Calculated properties

According to r²SCAN+rVV10, intermetallic HfNi (space group No. 129) has a density of states within about 0.2 eV of the Fermi level of 1.127 states/eV per atom and a mean Fermi velocity of 2.039 10⁵ m/s. At the M06-SX level, scandium antimonide (Sc3Sb2) (space group No. 166) shows a density of states within about 0.2 eV of the Fermi level of 0.495 states/eV per atom. At the r²SCAN+SOC level, strontium copper oxide (SrCuO2) (space group No. 63) ((010) biaxial strain, ε_∥ = -3%, ε_⊥ = 0) (remark: doubtful: a missing or small moment may come from starting with too little spin, or none) shows a density of states within about 0.2 eV of the Fermi level of 0.167 states/eV per atom. According to r²SCAN+SOC, VGe2W3 (space group P4/mmm) has a density of states within about 0.2 eV of the Fermi level of 0.582 states/eV per atom. According to PBEsol+SOC, Ba1 Ge3 Si1 (space group No. 107) has a density of states within about 0.2 eV of the Fermi level of 0.400 states/eV per atom. At the GGA-PBEsol level, ordered Cd2PdGa0.5Al0.5 (space group No. 187) shows a density of states within about 0.2 eV of the Fermi level of 0.222 states/eV per atom, a shear modulus (Hill average) of 47.68 GPa, a Young's modulus (Hill average) of 124.1 GPa, an elastic constant C11 of 174.2 GPa, an elastic constant C12 of 87.30 GPa and an elastic constant C13 of 62.61 GPa. At the r²SCAN+SOC level, ordered SrZn0.5Cd1.5SnSi (space group No. 5) shows a density of states within about 0.2 eV of the Fermi level of 0.219 states/eV per atom. According to r²SCAN, ordered SrRu2SiAs0.5P0.5 (space group No. 38) (uniaxial strain ε = -1% along [010]) has a density of states within about 0.2 eV of the Fermi level of 0.449 states/eV per atom, an energy relative to the unstrained cell of 1.496 meV/atom and a uniaxial stress, positive in tension of -2.514 GPa. At the vdW-DF3-opt1 level, intermetallic Sc2RhZn (space group No. 123) shows a density of states within about 0.2 eV of the Fermi level of 0.647 states/eV per atom. According to rSCAN, Au2 In2 Mg2 Sc1 Zr1 (space group No. 115) has a density of states within about 0.2 eV of the Fermi level of 0.327 states/eV per atom. According to LAK, palladium platinum silicide (PdPtSi2) (space group No. 31) (in the unit cell of CoPtSi2) has a density of states within about 0.2 eV of the Fermi level of 0.238 states/eV per atom. At the HSE06 level, intermetallic MoPd4 (space group No. 166) (biaxial ε_∥ = -0.75%, (0001) plane) shows a density of states within about 0.2 eV of the Fermi level of 0.799 states/eV per atom, an energy relative to the unstrained cell of 2.007 meV/atom and a mean in-plane stress, positive in tension of -3.251 GPa.